| formula | symmetry | case | functional | result | lab value |
|---|---|---|---|---|---|
| calcite-type zinc carbonate | - | - | DFT (PBEsol) | calculated smallest direct gap 4.542 eV | - |
| zinc-blende SiGe | - | -1.6% biaxial strain in the (001) plane | DFT-LDA | volume 20.7 Å³/atom | - |
| B2 N1 P1 | P-4m2 | +3% uniaxial strain along [001] | B3LYP | calculated smallest direct gap 2.350 eV | - |
| ThCr2Si2-type LaCo2Si2 | - | - | DFT (PBEsol) | elastic constant C33 155.6 GPa; elastic constant C44 108.9 GPa; Poisson's ratio (Hill average) 0.250; longitudinal speed of sound in a polycrystal 5.967 km/s; transverse speed of sound in a polycrystal 3.446 km/s; elastic Debye temperature 456.2 K | - |
| fcc potassium | - | - | PET-OMAD-S (machine-learned potential) | shear modulus (Hill average) 1.09 GPa; Young's modulus (Hill average) 2.95 GPa; energy relative to the bcc structure -1.24 meV/atom; Poisson's ratio (Hill average) 0.346 | K (Im-3m): Young's modulus = 3.4 GPa; K (bcc, Im-3m): shear modulus = 1.3 GPa, Poisson's ratio = 0.35 (polycrystal, derived from measured elastic moduli) |
| Ag1 Al1 Cu1 | F-43m | - | DFT (PBEsol) | bulk modulus 100 GPa | - |
| rock-salt tantalum carbide | Fm-3m | -0.8% biaxial strain in the (001) plane | MACE-MPA-0 (machine-learned potential) | lowest optical phonon at the zone centre (negative if imaginary) 444.8 cm⁻¹ | - |
| cristobalite-type boron phosphate | - | +1% biaxial strain in the (110) plane | PBEsol+D3 | energy relative to the unstrained cell 1.183 meV/atom; mean in-plane stress, positive in tension 1.883 GPa | - |